ordered Ba<sub>0.5</sub>Sr<sub>0.5</sub>Ag<sub>2</sub> (Immm, no. 71) was studied in r2SCAN meta-GGA, where its mean net atomic charge of Ba from Bader analysis equals 1.26 e, its mean net atomic charge of Sr from Bader analysis equals 1.41 e and its mean net atomic charge of Ag from Bader analysis equals -0.67 e.

K<sub>3</sub>Cs<sub>3</sub>Te<sub>2</sub>Se<sub>4</sub> (P-62m, no. 189) was studied in r2SCAN+rVV10, where its Cs 5p electron count per atom (filled states) equals 6.0, its normalized first moment of the occupied Cs 5p projected density of states about the VBM equals -8.37 eV, its K 3p electron count per atom (filled states) equals 6.0, its normalized first moment of the occupied K 3p projected density of states about the VBM equals -13.76 eV, its Te 5s electron count per atom (filled states) equals 1.8 and its normalized first moment of the occupied Te 5s projected density of states about the VBM equals -10.09 eV.

Hf2N (I41/amd) was studied in r2SCAN meta-GGA, where its L* value equals 76, its a* equals 4, its b* coordinate in CIELAB colour space equals -1 and its CIELAB chroma equals 4.

PdCu<sub>2</sub>K<sub>3</sub>F<sub>9</sub> (P4/mmm, no. 123) was studied in r2SCAN meta-GGA, where its m<sub>e</sub>* equals 3.20 m0.